Simulation summary

Crystal & Case & Theory & Remark & Result \\
\hline
a 5-layer stack of GaS in AbbA CaaC AbbA CaaC AbbA stacking & sites lettered from the bottom, anions in capitals & r2SCAN+rVV10 & - & separation of the closest atomic planes of layers 1 and 2 (numbered bottom to top) 3.190 Å; separation of the closest atomic planes of layers 2 and 3 (numbered bottom to top) 3.180 Å; separation of the closest atomic planes of layers 3 and 4 (numbered bottom to top) 3.180 Å; separation of the closest atomic planes of layers 4 and 5 (numbered bottom to top) 3.190 Å \\
5-layer stack of H-MoTe2 in AbA BcB AbA BcB AbA stacking & registry given bottom first, anions in caps & rev-vdW-DF2 & not checked against measurements & separation of the closest atomic planes of layers 1 and 2 (numbered bottom to top) 3.441 Å; separation of the closest atomic planes of layers 2 and 3 (numbered bottom to top) 3.446 Å; separation of the closest atomic planes of layers 3 and 4 (numbered bottom to top) 3.446 Å; separation of the closest atomic planes of layers 4 and 5 (numbered bottom to top) 3.441 Å \\
4-monolayer-thick WS2 film stacked AbA/BcB/AbA/BcB from bottom to top & registry given bottom first, anions in caps & r2SCAN+rVV10 & - & separation of the closest atomic planes of layers 1 and 2 (numbered bottom to top) 3.129 Å; separation of the closest atomic planes of layers 2 and 3 (numbered bottom to top) 3.122 Å; separation of the closest atomic planes of layers 3 and 4 (numbered bottom to top) 3.131 Å \\
4L-WSe2 (AbA BcB AbA BaB) & registry given bottom first, anions in caps & LDA & not checked against measurements & separation of the closest atomic planes of layers 1 and 2 (numbered bottom to top) 3.081 Å; separation of the closest atomic planes of layers 2 and 3 (numbered bottom to top) 3.089 Å; separation of the closest atomic planes of layers 3 and 4 (numbered bottom to top) 3.065 Å \\
a stack of α-In2Se3-type Ga2Se3 (fourfold side up), α-In2Se3-type Ga2Se3 (fourfold side down) and α-In2Se3-type Ga2Se3 (fourfold side down) (bottom to top) in AcBbA BcCaB CaAbC stacking & sites lettered from the bottom, anions in capitals & rev-vdW-DF2 & not checked against measurements; rough, as the gap is nearly or fully closed & separation of the closest atomic planes of layers 1 and 2 (numbered bottom to top) 3.217 Å; separation of the closest atomic planes of layers 2 and 3 (numbered bottom to top) 3.104 Å \\
4-layer stack of BN in Ab Bc Cb Ba stacking & registry given bottom first, anions in caps & optB86b-vdW & not checked against measurements & separation of the closest atomic planes of layers 1 and 2 (numbered bottom to top) 3.259 Å; separation of the closest atomic planes of layers 2 and 3 (numbered bottom to top) 3.264 Å; separation of the closest atomic planes of layers 3 and 4 (numbered bottom to top) 3.255 Å \\
WSe2/MoSe2/WSe2 van der Waals heterostructure with the bottom-to-top stacking sequence AbA/BcB/CaC & site letters run upward, cations lowercase and anions uppercase, layers constrained to equal in-plane lattice constants & rev-vdW-DF2 & not checked against measurements & separation of the closest atomic planes of layers 1 and 2 (numbered bottom to top) 3.166 Å; separation of the closest atomic planes of layers 2 and 3 (numbered bottom to top) 3.172 Å \\
4-layer stack of InSe in AbbA BccB CaaC AbbA stacking & registry given bottom first, anions in caps & rev-vdW-DF2 & not checked against measurements & separation of the closest atomic planes of layers 1 and 2 (numbered bottom to top) 3.010 Å; separation of the closest atomic planes of layers 2 and 3 (numbered bottom to top) 3.006 Å; separation of the closest atomic planes of layers 3 and 4 (numbered bottom to top) 3.011 Å \\
stack of MoS2, MoS2 and WS2 (bottom to top) in AbA BcB AbA stacking & site letters run upward, cations lowercase and anions uppercase, layers constrained to equal in-plane lattice constants & optB86b-vdW & not checked against measurements & separation of the closest atomic planes of layers 1 and 2 (numbered bottom to top) 3.036 Å; separation of the closest atomic planes of layers 2 and 3 (numbered bottom to top) 3.051 Å \\
few-layer MoSe2 (N = 4, stacking order AbA BcB CbC AcA) & registry given bottom first, anions in caps & r2SCAN+rVV10 & - & separation of the closest atomic planes of layers 1 and 2 (numbered bottom to top) 3.251 Å; separation of the closest atomic planes of layers 2 and 3 (numbered bottom to top) 3.247 Å; separation of the closest atomic planes of layers 3 and 4 (numbered bottom to top) 3.251 Å \\
5-layer stack of MoS2 in AbA BcB CaC BcB AbA stacking & registry given bottom first, anions in caps & r2SCAN+rVV10 & - & separation of the closest atomic planes of layers 1 and 2 (numbered bottom to top) 3.101 Å; separation of the closest atomic planes of layers 2 and 3 (numbered bottom to top) 3.093 Å; separation of the closest atomic planes of layers 3 and 4 (numbered bottom to top) 3.093 Å; separation of the closest atomic planes of layers 4 and 5 (numbered bottom to top) 3.101 Å \\
5-layer stack of GaSe in AbbA BccB CaaC AbbA BccB stacking & registry given bottom first, anions in caps & rev-vdW-DF2 & not checked against measurements & separation of the closest atomic planes of layers 1 and 2 (numbered bottom to top) 3.219 Å; separation of the closest atomic planes of layers 2 and 3 (numbered bottom to top) 3.214 Å; separation of the closest atomic planes of layers 3 and 4 (numbered bottom to top) 3.213 Å; separation of the closest atomic planes of layers 4 and 5 (numbered bottom to top) 3.219 Å \\